{"formula": "NiCo2Mn3(PO4)6", "sg": "#1", "xc": "r2SCAN+U", "electron density-of-states effective mass [m_0]": 2.9, "N_C (300 K) [per cm³]": 1.2e+20, "energy separation to the next conduction band of the same spin [eV]": 0.00, "E_CBM(opposite spin) − E_CBM [eV]": 0.99, "hole eff. mass [m_0]": 20, "valence band DOS mass [m_0]": 11}
{"formula": "AuPSe4", "sg": "P-1", "xc": "r2SCAN+rVV10", "electron density-of-states effective mass [m_0]": 1.7, "N_C (300 K) [per cm³]": 5.5e+19, "energy difference between the first and second conduction bands [eV]": 0.07, "hole eff. mass [m_0]": 1.6, "valence band DOS mass [m_0]": 1.8, "effective DOS N_v (T = 300 K) [per cm³]": 6.3e+19}
{"formula": "Cs2LiCdBr5", "sg": "#36", "xc": "r2SCAN+rVV10", "electron density-of-states effective mass [m_0]": 0.47, "N_C (300 K) [per cm³]": 8.1e+18, "energy difference between the first and second conduction bands [eV]": 0.39, "hole eff. mass [m_0]": 4.3, "valence band DOS mass [m_0]": 6.5, "effective DOS N_v (T = 300 K) [per cm³]": 4.1e+20}
{"formula": "CsTiPS5", "sg": "#2", "xc": "r2SCAN+rVV10", "electron density-of-states effective mass [m_0]": 6.2, "N_C (300 K) [per cm³]": 3.9e+20, "energy difference between the first and second conduction bands [eV]": 0.39, "hole eff. mass [m_0]": 2.9, "valence band DOS mass [m_0]": 3.0, "effective DOS N_v (T = 300 K) [per cm³]": 1.3e+20}
{"formula": "CrCmTeO6", "sg": "P-31c", "xc": "r2SCAN+U", "electron density-of-states effective mass [m_0]": 0.35, "N_C (300 K) [per cm³]": 5.2e+18, "energy separation to the next conduction band of the same spin [eV]": 0.35, "E_CBM(opposite spin) − E_CBM [eV]": 0.47, "hole eff. mass [m_0]": 7.7, "valence band DOS mass [m_0]": 13}
{"formula": "MgAl2O4", "sg": "R3m", "xc": "r2SCAN", "electron density-of-states effective mass [m_0]": 0.44, "N_C (300 K) [per cm³]": 7.4e+18, "energy difference between the first and second conduction bands [eV]": 0.56, "hole eff. mass [m_0]": 7.0, "valence band DOS mass [m_0]": 11, "effective DOS N_v (T = 300 K) [per cm³]": 9.4e+20}
{"formula": "CuHgMnSnSe4", "sg": "#82", "xc": "r2SCAN+rVV10", "electron density-of-states effective mass [m_0]": 2.2, "N_C (300 K) [per cm³]": 8.4e+19, "energy separation to the next conduction band of the same spin [eV]": 0.77, "hole eff. mass [m_0]": 0.57, "valence band DOS mass [m_0]": 2.0, "effective DOS N_v (T = 300 K) [per cm³]": 6.9e+19}
{"formula": "CoPt(NH3)4(C2O4)2·4H2O", "sg": "#23", "xc": "r2SCAN+U+rVV10", "electron density-of-states effective mass [m_0]": 13, "N_C (300 K) [per cm³]": 1.2e+21, "energy separation to the next conduction band of the same spin [eV]": 0.07, "E_CBM(opposite spin) − E_CBM [eV]": 0.01, "hole eff. mass [m_0]": 30, "valence band DOS mass [m_0]": 14}
{"formula": "KAuZrS3", "sg": "P21/m", "xc": "r2SCAN", "electron density-of-states effective mass [m_0]": 1.5, "N_C (300 K) [per cm³]": 4.5e+19, "energy difference between the first and second conduction bands [eV]": 0.10, "hole eff. mass [m_0]": 0.87, "valence band DOS mass [m_0]": 1.6, "effective DOS N_v (T = 300 K) [per cm³]": 4.9e+19}
{"formula": "C14H15NO2S2", "sg": "#4", "xc": "r2SCAN+rVV10", "electron density-of-states effective mass [m_0]": 14, "N_C (300 K) [per cm³]": 1.4e+21, "energy difference between the first and second conduction bands [eV]": 0.00, "hole eff. mass [m_0]": 20, "valence band DOS mass [m_0]": 11, "effective DOS N_v (T = 300 K) [per cm³]": 9e+20}
{"formula": "Ra3SrZn2W2O12", "sg": "#160", "xc": "r2SCAN", "electron density-of-states effective mass [m_0]": 3.5, "N_C (300 K) [per cm³]": 1.7e+20, "energy difference between the first and second conduction bands [eV]": 0.22, "hole eff. mass [m_0]": 1.3, "valence band DOS mass [m_0]": 8.1, "effective DOS N_v (T = 300 K) [per cm³]": 5.8e+20}
{"formula": "Li2CeSbS4", "sg": "#74", "xc": "r2SCAN", "electron density-of-states effective mass [m_0]": 1.5, "N_C (300 K) [per cm³]": 4.8e+19, "energy separation to the next conduction band of the same spin [eV]": 0.00, "E_CBM(opposite spin) − E_CBM [eV]": 0.06, "hole eff. mass [m_0]": 39, "valence band DOS mass [m_0]": 14}
{"formula": "BaCrSn2Cl8", "sg": "#2", "xc": "r2SCAN+U+rVV10", "electron density-of-states effective mass [m_0]": 7.6, "N_C (300 K) [per cm³]": 5.2e+20, "energy separation to the next conduction band of the same spin [eV]": 1.30, "hole eff. mass [m_0]": 31, "valence band DOS mass [m_0]": 13, "effective DOS N_v (T = 300 K) [per cm³]": 1.1e+21}
{"formula": "SrCu2O4", "sg": "#88", "xc": "r2SCAN", "electron density-of-states effective mass [m_0]": 5.9, "N_C (300 K) [per cm³]": 3.6e+20, "energy difference between the first and second conduction bands [eV]": 0.35, "hole eff. mass [m_0]": 10, "valence band DOS mass [m_0]": 25, "effective DOS N_v (T = 300 K) [per cm³]": 3.1e+21}
{"formula": "Fr2Mg2Po3", "sg": "#12", "xc": "r2SCAN+rVV10", "electron density-of-states effective mass [m_0]": 0.16, "N_C (300 K) [per cm³]": 1.6e+18, "energy difference between the first and second conduction bands [eV]": 1.21, "hole eff. mass [m_0]": 1.2, "valence band DOS mass [m_0]": 2.0, "effective DOS N_v (T = 300 K) [per cm³]": 7.3e+19}
{"formula": "tetragonal lithium indium oxide", "xc": "r2SCAN", "electron density-of-states effective mass [m_0]": 0.31, "N_C (300 K) [per cm³]": 4.3e+18, "energy difference between the first and second conduction bands [eV]": 3.36, "hole eff. mass [m_0]": 1.3, "valence band DOS mass [m_0]": 5.5, "effective DOS N_v (T = 300 K) [per cm³]": 3.2e+20}
{"formula": "C11H17ClPd", "sg": "#2", "xc": "r2SCAN+rVV10", "electron density-of-states effective mass [m_0]": 7.0, "N_C (300 K) [per cm³]": 4.7e+20, "energy difference between the first and second conduction bands [eV]": 0.06, "valence band DOS mass [m_0]": 18, "effective DOS N_v (T = 300 K) [per cm³]": 1.9e+21, "energy spacing of the two uppermost valence bands [eV]": 0.20}
{"formula": "BaCuP", "sg": "#198", "xc": "r2SCAN", "electron density-of-states effective mass [m_0]": 2.5, "N_C (300 K) [per cm³]": 1e+20, "energy difference between the first and second conduction bands [eV]": 0.00, "hole eff. mass [m_0]": 1.2, "valence band DOS mass [m_0]": 5.9, "effective DOS N_v (T = 300 K) [per cm³]": 3.6e+20}
{"formula": "CsCuCl2F", "sg": "Fmmm", "xc": "r2SCAN+rVV10", "electron density-of-states effective mass [m_0]": 3.3, "N_C (300 K) [per cm³]": 1.5e+20, "energy separation to the next conduction band of the same spin [eV]": 0.39, "hole eff. mass [m_0]": 0.90, "valence band DOS mass [m_0]": 1.5, "effective DOS N_v (T = 300 K) [per cm³]": 4.4e+19}
{"formula": "SiHTe", "sg": "C2/m", "xc": "r2SCAN+rVV10", "electron density-of-states effective mass [m_0]": 1.1, "N_C (300 K) [per cm³]": 2.8e+19, "energy difference between the first and second conduction bands [eV]": 0.21, "hole eff. mass [m_0]": 0.91, "valence band DOS mass [m_0]": 1.8, "effective DOS N_v (T = 300 K) [per cm³]": 5.8e+19}
{"formula": "Cs2KSr2Cl7", "sg": "#139", "xc": "r2SCAN+rVV10", "electron density-of-states effective mass [m_0]": 0.46, "N_C (300 K) [per cm³]": 7.8e+18, "energy difference between the first and second conduction bands [eV]": 0.62, "hole eff. mass [m_0]": 6.6, "valence band DOS mass [m_0]": 9.3, "effective DOS N_v (T = 300 K) [per cm³]": 7.1e+20}
{"formula": "C12H8Cl2MnN4", "sg": "#14", "xc": "r2SCAN+rVV10", "electron density-of-states effective mass [m_0]": 6.2, "N_C (300 K) [per cm³]": 3.9e+20, "energy separation to the next conduction band of the same spin [eV]": 0.00, "hole eff. mass [m_0]": 5.0, "valence band DOS mass [m_0]": 10, "effective DOS N_v (T = 300 K) [per cm³]": 8.4e+20}
{"formula": "NaTlSO4", "sg": "#159", "xc": "r2SCAN", "electron density-of-states effective mass [m_0]": 1.8, "N_C (300 K) [per cm³]": 6e+19, "energy difference between the first and second conduction bands [eV]": 0.55, "hole eff. mass [m_0]": 4.0, "valence band DOS mass [m_0]": 7.8, "effective DOS N_v (T = 300 K) [per cm³]": 5.4e+20}
{"formula": "Li2CuCo2O6", "sg": "#12", "xc": "r2SCAN+U", "electron density-of-states effective mass [m_0]": 15, "N_C (300 K) [per cm³]": 1.5e+21, "energy separation to the next conduction band of the same spin [eV]": 0.34, "hole eff. mass [m_0]": 6.4, "valence band DOS mass [m_0]": 7.8, "effective DOS N_v (T = 300 K) [per cm³]": 5.5e+20}